DFT (PBEsol) gives Ba<sub>2</sub>Ca<sub>3</sub>Bi<sub>2</sub>O<sub>2</sub> (P-4m2) an electron band mass of 0.14 m0. HSE06 hybrid DFT predicts that SrCa<sub>5</sub>O<sub>6</sub> (C2/m) (remark: doubtful) has an electron band mass of 0.54 m0. r2SCAN meta-GGA gives MgCd2BeS4 (Pm) an electron band mass of 0.23 m0. HSE06 hybrid DFT gives CaSbAsO<sub>6</sub> (P312) an electron band mass of 0.42 m0. rev-vdW-DF2+U+SOC predicts that LuHBr<sub>2</sub> (P6<sub>3</sub>/mmc) has an electron band mass of 0.80 m0. LDA (VWN) gives MgHfO<sub>3</sub> (magnesium hafnate) (R-3) an electron band mass of 1.97 m0. mTASK predicts that SrGa2O4 (Fd-3m) has an electron band mass of 0.36 m0. DFT (PBEsol) predicts that MgZnSi<sub>2</sub>Sb<sub>2</sub>P<sub>2</sub> (C2) has an electron band mass of 0.17 m0.